Computed values

At the HSE level, near-interface O vacancy in SiO2/Si(111) (0.6 Å into the amorphous SiO2 from interface 1, at a site bonded to 2 Si) (remark: one site in one model; one charge is only metastable; this method missed its lab check) shows an energy level above the valence band of silicon for a vertical change of charge state from +2 to +1 of 0.01 eV, an E_relax after vertical transition (+2 → +1) of 0.26 eV and a ΔQ = (Σ mi ΔR_i²)^½ between charge states +2 and +1 of 2.5 amu^½ Å. According to HSE, a Si vacancy defect near the (001) Si/HfSiO4 interface (1.8 Å into the Si from interface 1, the upper (001) face of Si against HfSiO4, at a site bonded to 4 Si) (remark: one site in one model; a metastable level; a nearby site is lower; a lower state of another sort isn't counted; the defect moves or rebonds away from this site; its rebonding leaves an atom further out short of a bond; not converged with the cell's size; this method missed its lab check; includes rebonding) has an energy level above the valence band of silicon for a vertical change of charge state from -1 to -2 of 1.22 eV, an E_relax after vertical transition (-1 → -2) of 0.36 eV, an energy level above the valence band of silicon for a vertical change of charge state from -2 to -1 of 0.46 eV, an E_relax after vertical transition (-2 → -1) of 0.41 eV and a ΔQ = (Σ mi ΔR_i²)^½ between charge states -1 and -2 of 3.3 amu^½ Å.